| Crystal | Case | Theory | Si-H distance at the transition state (a bond that the reaction forms) [Å] | C-H distance at the transition state (a bond that the reaction breaks) [Å] | Lower bound on the transition state's imaginary frequency [cm-1] |
|---|---|---|---|---|---|
| H-passivated diamond(110) | reaction SiH3(g) + H* → SiH4(g) (abstraction by a radical) at a surface C atom, 1.07 nm² slab cell | r2SCAN+rVV10 | 1.67 | 1.51 | 1041 |